Calculated properties

Task: estimate the HSE06 ΔSCF on r²SCAN geometries result for a metal with a share of the trapped electrons at interstitial H (charge -1; with two electrons trapped on metals) in amorphous ternary oxide containing gallium and zinc in a mole ratio of 5 to 1 (remark: not checked against measurements; a learned potential made the glass; some sites may ionize in a larger cell; some sites include a lasting rearrangement of the glass; most sites are probably less stable than at charge +1).
Answer: 1σ scatter in ΔEB(Ga 2p) over 12 sites where the atom is Ga 0.34 eV

Q: What does LAK ΔSCF on r²SCAN geometries give for the nearest metal to an H on metal at an O vacancy holding one H (charge +1) in a-InGaZnO₄ obtained at a quenching rate of 270 K ps⁻¹ (remark: not checked against measurements; a learned potential made the glass; some sites include a lasting rearrangement of the glass)?
A: The 1σ scatter in ΔEB(Ga 2p) over 14 sites where the atom is Ga is 0.41 eV and the 1σ scatter in ΔEB(Zn 2p) over 8 sites where the atom is Zn is 0.38 eV.